Pb₆Se₄SnTe₃ in Cm, neutral Se_Pb (site 4 of 6), 42-atom cell, chemical potentials of the pure elements by AM05 (remark: doubtful: it includes the strain energy of another functional's geometry) → formation energy 2.18 eV